First-principles data

| Crystal | Space group | Method | net magnetization [μB per atom] |
|---|---|---|---|
| Cu₃Co(PO₄)₄ | #6 | r2SCAN+U | 0.00 |
| VMo₅Cr₄ | #123 | r²SCAN | 0.10 |
| C8H4Cu2IN5 | C2/c | r2SCAN+rVV10 | 0.00 |
| GdMn₁₂ | #44 | r²SCAN | 0.00 |
| Ni₃VTe₄ | #215 | r²SCAN | 0.30 |
| MoCoNi₄ | #12 | r²SCAN | 0.54 |
| Ta2CrFe3 | R-3m | r²SCAN | 0.00 |
| Na2Tl3PuO6 | C2/m | r²SCAN | 0.00 |
| Y₂AgSn | #11 | r²SCAN | 0.22 |
| BeVSi₂O₆ | #15 | r2SCAN+U | 0.00 |
| Ag₂HgRuF₈ | #10 | r²SCAN | 0.00 |
| MnAuF₆ | #15 | r2SCAN+U | 0.00 |
| Li2Sr2PuN4 | C2/m | r²SCAN | 0.00 |
| LaMnNiGe₂ | #119 | r²SCAN | 0.83 |
| ZrMn₅P₃ | #11 | r²SCAN | 0.08 |
| WNi₄Ir | #216 | r²SCAN | 0.29 |
| Ac₂FeSnO₆ | #14 | r2SCAN+U | 0.00 |
| Rh₃Pt₈Cu₂ | #2 | r²SCAN | 0.00 |
| Na₂PbNpF₈ | #47 | r2SCAN+U | 0.25 |
| LaMnF₇ | #14 | r2SCAN+U | 0.00 |
| TlCu2O4 | C2/c | r²SCAN | 0.00 |
| Ni₅Pt₇ | #12 | r²SCAN | 0.57 |
| BaY₂In₂ | #127 | r²SCAN | 0.11 |
| Ba₂LaRuO₆ | #12 | r²SCAN | 0.00 |